Compound	Space group	Case	Functional	Remark	Result	experiment
Ti2Cl3I3	Pm	-	RPBE	doubtful	DOS within ~0.2 eV of E_F 0.465 states/eV per atom	-
SbO2	P42/mnm	-	PBEsol	-	DOS within ~0.2 eV of E_F 0.321 states/eV per atom; ΔE (vs. C2/c phase) 187.5 meV/atom	-
Ta2CAl	R-3m	-	PBEsol	-	DOS within ~0.2 eV of E_F 0.647 states/eV per atom; Fermi velocity averaged over the Fermi surface 4.065 10⁵ m/s	-
RbLi4La	P6/mmm	-3% uniaxial strain along [0001], other dimensions held	PBE	-	DOS within ~0.2 eV of E_F 0.875 states/eV per atom	-
B2 nickel monoaluminide	-	-	PBE	-	DOS within ~0.2 eV of E_F 0.431 states/eV per atom	-
B20 manganese silicide	-	-0.8% uniaxial strain along [111]	PBE	-	DOS within ~0.2 eV of E_F 0.663 states/eV per atom; spin polarisation near the Fermi level -34.15 %; maximum spin magnetic moment on a single atom 0.906 Bohr magnetons	unstrained MnSi (B20, P213): ordered moment = 0.4 μB (for Mn, approximate, helical ordered state)
HfTi2NbSi4	Pmmm	+2.4% biaxial strain in the (001) plane	vdW-DF	-	DOS within ~0.2 eV of E_F 0.577 states/eV per atom	-
CuSe	F-43m	-	PBE+D3(BJ)	-	DOS within ~0.2 eV of E_F 0.787 states/eV per atom; Fermi velocity averaged over the Fermi surface 5.393 10⁵ m/s; ΔE (vs. Cmcm phase) 12.55 meV/atom	-
NiAl5	C2/m	-	LDA	-	DOS within ~0.2 eV of E_F 0.383 states/eV per atom	-
Ti5Al2C3 MAX phase	-	+1.5% biaxial strain in the (0001) plane	PBEsol	-	DOS within ~0.2 eV of E_F 0.311 states/eV per atom; strain energy per atom 6.693 meV/atom; mean in-plane stress σ_∥ (positive = tensile) 5.541 GPa	-
NbWS2Se2	P3m1	-	PBE	-	DOS within ~0.2 eV of E_F 0.469 states/eV per atom	-
Hf3TiN4	Pmm2	-2.25% uniaxial strain along [001]	SCAN	-	DOS within ~0.2 eV of E_F 0.283 states/eV per atom	-